First-principles data

Q: What does DFT-PBEsol give for Ni replacing Cu (Ni<sub>Cu</sub>) in Co<sub>2</sub>AgCu (I4/mmm, #139) (sublattice concentration 1/9)?
A: The unit-cell parameter a is 3.559 Å, the c-axis lattice parameter is 7.748 Å, the mean distance between the dopant and its 12 nearest neighbours is 2.578 Å and the atomic volume change ΔΩ/Ω<sub>0</sub> is -0.281 %.

Q: What does DFT (r2SCAN) give for monoclinic Cd₂Zn₄STeSe₄ (#8)?
A: The effective mass of electrons is 0.12 mₑ.

Task: estimate the hybrid DFT (HSE06) result for neutral Sb on the S site (Sb<sub>S</sub>) in Ba<sub>4</sub>SbS<sub>2</sub> (P2<sub>1</sub>/m, #11) (28 atoms/cell).
Answer: density of states within about 0.4 eV of the Fermi energy 0.452 states/eV per atom

Q: What does optPBE-vdW give for the (100) surface of RhCo2 (P4/nmm) (3.9 Å film)?
A: The density of states within about 0.2 eV of the Fermi energy is 1.577 states/eV per atom, the spin polarisation near the Fermi level is -35.86 % and the largest atomic spin magnetic moment is 1.856 Bohr magnetons.

Q: What does hybrid DFT (HSE06) give for Cs<sub>2</sub>Li<sub>3</sub>Br<sub>5</sub> (C2/m, #12)?
A: The calculated E<sub>gap</sub> is 5.57 eV.

Q: What does DFT (r2SCAN) give for Tl replacing Al (Tl<sub>Al</sub>) in V<sub>4</sub>MoAl (P4/mmm, #123) (sublattice concentration 1/4)?
A: The density of states within about 0.4 eV of the Fermi energy is 0.914 states/eV per atom.

Task: estimate the r2SCAN+rVV10 result for Ge substituting for Ti in 1T-TiTe2 (P-3m1) (25% Ge).
Answer: density of states within about 0.4 eV of the Fermi energy 0.480 states/eV per atom

Q: What does hybrid DFT (HSE06) give for Ti<sub>3</sub>TaRu<sub>2</sub> (P4/mmm, #123) (remark: doubtful: it includes the strain energy of another functional's geometry)?
A: The enthalpy of formation is -0.65 eV atom⁻¹.

Q: What does OFR2 give for Cs2KNiF6 (Fm-3m)?
A: The density of states within about 0.4 eV of the Fermi energy is 0.279 states/eV per atom, the spin polarisation near the Fermi level is 99.42 % and the largest atomic spin magnetic moment is 0.837 Bohr magnetons.

Task: estimate the PET-MAD-S 1.6 (machine-learned potential) result for Al<sub>2</sub>B<sub>3</sub>As<sub>3</sub>Sb<sub>2</sub> (Imm2, #44) (remark: without LO-TO splitting).
Answer: maximum zone-center phonon frequency (no LO-TO splitting) 623 1/cm

Task: estimate the hybrid DFT (HSE06) result for K<sub>2</sub>Li<sub>4</sub>SbAs (Pmm2, #25).
Answer: effective mass of electrons 0.26 mₑ

Q: What does DFT (LDA) give for Si replacing As (Si<sub>As</sub>) (site 2 of 2) in Cs<sub>2</sub>As<sub>3</sub> (Fmmm, #69) (sublattice concentration 1/18) (remark: doubtful: the moment doesn't fit the electron count, so bands are partly filled on this k-mesh)?
A: The net magnetic moment of the simulation cell (spin only) is 0.576 Bohr magnetons and the largest atomic spin magnetic moment is 0.197 Bohr magnetons.

Q: What does DFT-PBEsol give for Ta<sub>3</sub>NbNi<sub>4</sub>Pt<sub>4</sub> (Pmm2, #25)?
A: The density of states within about 0.4 eV of the Fermi energy is 0.652 states/eV per atom and the mixing enthalpy with respect to Pmmn NbNiPt and Pmmn TaNiPt is 2.234 meV atom⁻¹.

Task: estimate the PBE0-1/3 result for a neutral Cl monovacancy (V<sub>Cl</sub>) (6-fold site) in Cs<sub>3</sub>CdCl<sub>5</sub> (I4/mcm, #140) (36 atoms/cell) (remark: doubtful).
Answer: calculated widest band gap in the vicinity of the Fermi level 2.883 eV

Q: What does PBEsol+DMFT give for ZrNbMn<sub>2</sub> (Fm-3m, #225)?
A: The largest lasting magnetic moment of any d shell in the paramagnetic regime is 0.363 Bohr magnetons and the largest instantaneous d-shell moment m<sub>inst</sub> is 1.941 Bohr magnetons.

Q: What does optB88-vdW give for Au replacing Ir (Au<sub>Ir</sub>) in Y<sub>2</sub>IrRh (Fm-3m, #225) (sublattice concentration 1/8)?
A: The density of states within about 0.4 eV of the Fermi energy is 0.442 states/eV per atom.